Calculated properties

r²SCAN gives Si: the Si(001) surface with 1 P and 1 H added, and 3 Si removed, structure ff92e6 a total energy change from the initial state of -2.98 eV.